DFT results

1. hydrogen-free a-SiOC containing 9 at.% carbon (Si$_{42}$C$_{10}$O$_{64}$ cell), reaction Si-C + NH3 → Si-NH2 + H-C of one molecule with one Si-C bond, reaction at the bond whose TS lies lowest of those examined: PBE0-D3(BJ) on r2SCAN+rVV10 geometries (remark: barely checked against measurements; the glass is a bond-switching model; probably about 0.2 eV too low, to judge by coupled cluster on molecules) activation energy relative to the molecule's lowest-energy state next to the bond 0.93 eV
2. bare W(110) surface, O atom (bonded to Ru, and to 3 W of the surface; one of 3 alike) of intact adsorbed RuO4, 0.88 nm⁻² coverage: r2SCAN on r2SCAN+rVV10 geometries (remark: partly dissociated, with a bond stretched by over 18%; at best metastable, as a reacted form is lower) ground-state q$_{Bader}$(O) -1.15 e, atoms-in-molecules (AIM) charge on O with the core vacancy present and its charge counted -0.79 e, extra electrons in the adsorbate's Bader volumes with the core hole relative to the ground state (overestimate of charge transfer) 0.71
3. the aqueous cleavage of the Si-N bond of Si(NH2)3-NHCH3 (a cluster model of SiCN) by water (helped by H3PO4), 3 further explicit waters, etchant at 1 mol/L, associative path: LC-ωPBE-D3(BJ)/SMD//B3LYP-D4 (remark: this method missed its lab check) Gibbs free energy of the product complex relative to the separated reactants at 25 °C -149.4 kJ mol⁻¹
4. TS2 of the aqueous GeH$_2$(OH)-SnH$_3$ + F⁻ reaction (Ge–Sn cleavage, cluster model of GeSn), 3 further explicit waters, etchant at 1 mol/L, direct path with no adduct; at this point: Ge-O forms and H transfer: B3LYP-D4/C-PCM germanium–tin separation along the bond to the leaving group 4.589 Å, magnitude of the imaginary wavenumber 1216 cm^-1, length of the partially formed Ge-O bond 2.084 Å, forming bond–leaving group bond angle 40 degrees